{"compound": "CuPt-ordered In2AsSb(11-20) surface", "system": "film 6.7 angstroms in thickness", "method": "GGA-PBEsol", "surface energy per unit area [J/m²]": 0.49}
{"compound": "Ge2 Ni1 Pt1(100) surface", "space_group": "Pmn21, orthorhombic", "system": "film 3.6 angstroms in thickness", "method": "GGA-PBEsol", "surface energy per unit area [J/m²]": 1.16}